formula & space group & case & method & result \\
\hline
4H-silicon carbide & P6$_3$mc, hexagonal & (H$_\text{i}$–O$_\text{C}$) defect complex, 4H host, C1-symmetric defect of net charge -1 & HSE06 at r2SCAN's lattice & mean distance from H to 2 Si neighbours (for the defect's H) 1.635 Å; bond length O-Si (the shortest at the defect) 1.625 Å \\
diamond cubic Si & Fd-3m & interstitial H next to interstitial O, charge +1, Cs symmetry & r²SCAN & mean distance from H to 2 Si neighbours (for the defect's H, 64-site cell, one k-point) 1.600 Å; mean distance from O to 2 Si neighbours (for the defect's O, 64-site cell, one k-point) 1.635 Å; net spin moment 0 μB \\